First-principles data

compound, space group, theory, size of the largest magnetic moment inside any rhodium atomic sphere [μB]
PdRhGeO6, P4_2nm, HSE06, 0.54